| compound | symmetry | system | functional | quadrupole coupling eQVzz/h of ¹¹⁵In [MHz] | net spin on the atom (in its Voronoi cell) [electrons] |
|---|---|---|---|---|---|
| bixbyite In2O3 | Ia-3 | N on O's site, charge +2, spin 1/2, about C1 symmetry, nucleus: In with 5 O at 2.14 to 2.19 Å and 1 N at 2.29 Å, 2.29 Å from the atom with the most spin | r2SCAN on HSE06 geometries | 117 | -0.003 |